Calculated properties

PBEsol predicts that ScW [P4/nmm] (in the TiW lattice) has a lowest optical phonon frequency at Γ (imaginary shown as negative) of 141.9 cm⁻¹, a phonon contribution to the basal-plane electrical resistivity at room temperature of 11.77 μΩ cm, a c-axis electron-phonon resistivity at room temperature of 23.24 μΩ cm, an electron-phonon coupling constant λ of 0.330 and an electron mean free path λ (300 K) of 7.506 nm. PET-OMAD-S (machine-learned potential) gives beta1-Cu3Al [Fm-3m] (-1% uniaxial strain along [001]) a lowest optical phonon frequency at Γ (imaginary shown as negative) of 152.6 cm⁻¹. PET-MAD-S 1.6 (machine-learned potential) predicts that BaMgAg<sub>2</sub>Si [I-4m2] has a formation enthalpy of -0.22 eV per atom. PBEsol gives Mg2Pd2Zn [Immm] a θ<sub>D</sub> from elastic constants of 298.3 K.